Computed values

Mg3MnO4 in Pm-3m, +2% biaxial strain in the (001) plane, other dimensions held by PBEsol -> average nearest-neighbor distance 2.131 angstrom, minimum first-shell distance around Mg 2.131 angstrom, maximum first-shell Mg–neighbour separation r_max 2.174 angstrom
orthorhombic InAlPAs in Pmm2, no. 25, on the lattice of InGaPAs by PBE -> average nearest-neighbor distance 2.483 angstrom, ⟨d⟩ from the Al site to its 4 NNs 2.460 angstrom
orthorhombic Ti3GeO8 in Cmmm, no. 65, on the lattice of Sn3GeO8 by PBE -> average nearest-neighbor distance 2.024 angstrom, ⟨d⟩ from the Ti site to its 6 NNs 2.056 angstrom
trigonal InGaPSb in P3m1, no. 156, +2% biaxial strain in the (0001) plane, other dimensions held by PBE -> average nearest-neighbor distance 2.626 angstrom, minimum first-shell distance around Sb 2.720 angstrom, maximum first-shell Sb–neighbour separation r_max 2.792 angstrom